Computed values

At the r2SCAN+rVV10 level, the etch step (*C)2SiH2 + H(g) → (*C)SiH3 + *C• (H• breaking the Si-C back bond, from the Si side; once the site has reacted with 1 H2) on 4H-SiC(0001) with a single hydrogen atom chemisorbed on each first-layer Si atom (0.98 nm² slab model) (remark: on the hexagonally stacked one of this polytype's two terraces) shows a zero-point contribution to the activation barrier measured from the adsorbed reactant of 0.00 eV, a change in zero-point energy from the separated reactants to the transition state of 0.03 eV and a zero-point vibrational energy (ZPVE) correction to the pre-reaction adsorption energy of 0.02 eV. At the rev-vdW-DF2//r2SCAN+rVV10 level, HfCl4 adsorbed on a full inhibitor layer of acetic acid (bound by AcOH + OH* → C2H3O2* + H2O; 3.4 per nm²), less one molecule per cell, on amorphous SiO2 with 4.1 OH per nm² (1.45 nm² cell) (remark: not checked against measurements; one patch of a glass that a learned potential made; the slab has a lower form) shows a molecular E_ads, negative for exothermic adsorption of -1.01 eV. According to rev-vdW-DF2, CH3CO* dissociation into CH3* and CO* on Ru(10-15) (remark: this method missed its lab check) has a reaction barrier measured from the adsorbed reactant of 0.73 eV. At the r2SCAN meta-GGA level, an O atom (neighbours Ga at 1.92 Å (which has 4 O), Zn at 1.97 Å (4 O), Zn at 2.01 Å (4 O), In at 2.26 Å (6 O); 2.45 Å from the defect) at an O vacancy holding one H (charge -1; as H on metal; the missing O was bonded to 1 In and 2 Zn; nearest metals Zn at 1.2 Å, In at 1.9 Å, Zn at 2.1 Å, Ga at 3.1 Å and Zn at 3.7 Å) in InGaZnO4 in a low-density amorphous state at 5.53 g/cm³ (remark: such values missed their lab check; a learned potential made the glass; metals trap two of the electrons, and in HSE06 such forms are almost never as stable as charge +1; includes a lasting rearrangement of the glass) shows an oxygen-17 quadrupolar coupling C_Q of 2.51 MHz and an EFG asymmetry parameter η of 0.36. According to scalar-relativistic CCSD(T), an isolated pair of neutral Pd and Os atoms (lowest electronic state found, relative to the separate atoms) (remark: not checked against measurements; lacks spin-orbit coupling, which matters here; less sure, as one determinant describes the pair poorly) has a V(r = 1.8 Å) of 3.684 eV. At the HSE06 hybrid DFT level, nickel on the hafnium site (Ni_Hf) in m-HfO2 (μi = μi(pure element) for every species) (remark: a hybrid suits this metal reservoir poorly; not checked against measurements) shows a defect formation energy at mid-gap of 7.64 eV, a most stable charge state with the Fermi level at midgap of -2 e, a ΔEf(q = +2) with the Fermi energy at the VBM of 9.19 eV, a ΔEf(q = +1) with the Fermi energy at the VBM of 9.84 eV, a ΔEf(q = -1) with the Fermi energy at the VBM of 11.90 eV and a ΔEf(q = -2) with the Fermi energy at the VBM of 13.32 eV. According to r2SCAN meta-GGA, an O atom (bonded to 1 In and 3 Zn; 3.56 Å from the defect) at interstitial H (charge -1; as a hydroxyl; nearest metals Ga at 2.4 Å, Zn at 2.5 Å, In at 3.1 Å, Ga at 3.4 Å and Zn at 3.7 Å) in amorphous In-Ga-Zn oxide (In:Ga:Zn = 1:3:2) (remark: such values missed their lab check; a learned potential made the glass; it may ionize in a larger cell; metals trap two of the electrons, and in HSE06 such forms are almost never as stable as charge +1) has an oxygen-17 quadrupolar coupling C_Q of -2.78 MHz and an EFG asymmetry parameter η of 0.49. According to r2SCAN+rVV10, GeH4 adsorbed on F-terminated Si(100)-(2×1) with one F per dimer atom (undissociated, 0.85 molecules/nm²) has a total Bader charge summed over the adsorbate atoms, net of nuclear charge of 0.04 e and a change in vacuum level on adsorption of -0.12 eV.